At the HSE06 level, free-standing 2H-WSe2 monolayer with O replacing one Se atom and a neighbouring Se atom missing from the same plane shows a stable charge state at midgap Fermi level of 0.00 e, a stable charge state, max. of 0.00 e and a most negative stable charge state of -1 e.

At the dielectric-dependent range-separated hybrid r2SCAN level, free-standing 2H-MoSe2 monolayer with an adsorbed O atom (remark: a charge is only barely stable) shows a stable charge state at midgap Fermi level of 0.00 e, a stable charge state, max. of 0.00 e and a most negative stable charge state of -1 e.

According to HSE06, Mo on W's site beside a vacancy of S in free-standing monolayer 2H-WS2 has a stable charge state at midgap Fermi level of 0.00 e, a stable charge state, max. of 0.00 e and a most negative stable charge state of -1 e.

According to rev-vdW-DF2, free-standing 2H-MoS2 monolayer with an adsorbed N atom has a stable charge state at midgap Fermi level of 0.00 e.